Simulation summary

r²SCAN with semicore states gives an In atom (bonded to 4 O at 2.06 to 2.12 Å) in amorphous InGaZnO4 of low density (4.75 g/cm³) (defect-free, quenched sample 8) (remark: such values missed their lab check, which had only other elements; a learned potential made the glass) a nuclear quadrupole interaction constant C_Q(¹¹⁵In) of -218 MHz.